Simulation summary

methylated amorphous SiO2 (a model of SiOCH), with 2.8 Si-CH3 and 1.4 OH per nm², reaction tBuCOOH → C5H10O2(CH3)* (in which the surface's Si-C bond parts, with what it took from the surface in brackets; tBuCOOH = pivalic acid), 1.45 nm² cell by rev-vdW-DF2//r2SCAN+rVV10 (remark: r2SCAN+rVV10 missed its lab check on barriers; one patch of a glass that a learned potential made; the slab may have a lower form) → activation barrier (from the adsorbed state) 3.25 eV, transition-state energy (relative to the separated reactants) 2.43 eV
Si(111):H (1 H per top Si), etch step (*Si)GeCl3 + H2O(g) → *SiH + GeCl3(OH)(g) (H2O breaking the last Ge-Si back bond), computational cell spanning 1.15 nm² in the surface plane by RPBE//r2SCAN+rVV10 (remark: r2SCAN+rVV10 missed its lab check on barriers) → activation barrier (from the adsorbed state) 2.26 eV, transition-state energy (relative to the separated reactants) 2.28 eV, reverse barrier (from the adsorbed products) 2.12 eV